Calculated properties

Task: estimate the r²SCAN on HSE06 geometries result for the divacancy in c-Si (charge +1, spin 1/2, about C2h symmetry, nucleus: Si with 3 Si at 2.36 to 2.44 Å, 3.7 Å from the atom with the most spin, mean of 4 alike) (remark: the ground state is unsure; not the lowest state that a search found).
Answer: net spin on the atom (in its Voronoi cell) 0.012 electrons